According to TASK, Ag2 Ge1 Mg1 Se2 Te2 (C2, monoclinic) has a hole effective mass (harmonic mean over directions) of 0.371 m₀.
At the PET-OMat-S (machine-learned potential) level, Mn1 Pb1 Pd2 (Fm-3m, cubic) (+1.2% biaxial strain in the (001) plane) (remark: without LO-TO splitting) shows a highest-frequency Γ mode without LO–TO splitting of 149 1/cm.
According to HISS, Ag4 Br2 Cl3 I3 (Cm, monoclinic) has an electronic density of states near the Fermi level (within about 0.4 eV) of 0.487 states/eV per atom.
At the PBEsol on HSE06 bands + SOC level, Ge1 Mg1 N2 (I-42d, tetragonal) shows an isotropic average of the electron mobility at T = 300 K of 775.1 cm²/Vs, an electron mobility (⊥ c, 300 K) of 775.0 cm²/Vs, a μ_n (∥ c, T = 300 K) of 775.4 cm²/Vs, a 300 K hole mobility μ_p, avg. over crystal directions of 56.49 cm²/Vs, an in-plane (ab) hole mobility at 300 K of 43.90 cm²/Vs and a hole mobility along the c axis at 300 K of 81.67 cm²/Vs.